{"formula": "orthorhombic MgGeN2(100) on trigonal CaMg2N2(10-11)", "xc": "r²SCAN+rVV10", "work of interfacial separation [J/m²]": 1.27, "shortest distance across the interface [Å]": 1.99, "interface dipole potential [eV]": 1.64}